| Compound | System | Functional | Remark | r(Ir-H) [angstrom] | Shortest Ir-Ir bond distance [angstrom] | Longest Ir-Ir bond distance [angstrom] | Length of the Ir-Si bond to the adsorbed species [angstrom] |
|---|---|---|---|---|---|---|---|
| bare Ir(111) | surface Ir atom (bonded to H and 9 Ir, and to Si of the adsorbate; 0.1 Å above the adsorbate-free surface's top heavy atom; one of 3 alike) beside reacted SiH3(NEt2) (split into C4H10NSi (on Ir) and 3 × H (on Ir)), coverage 0.98 per nm² | r2SCAN+rVV10 | other products may be lower | 1.79 | 2.71 | 2.83 | 2.29 |